r²SCAN on r²SCAN+rVV10 geometries run on isolated slab with 6 metal-atom layers built from bulk P21/c HfO2 in the (-111) orientation, bare, doped with 2 N for O and 1 O vacancy per 44 Å² cell, dopants in the outermost cation layer (remark: not checked against measurements) finished: dissolution energy of N from NH3 with formation of H2O = 2.771 eV per N, vacuum-level step change ΔΔE_vac (doped minus undoped, dopant side minus opposite side) = -0.39 eV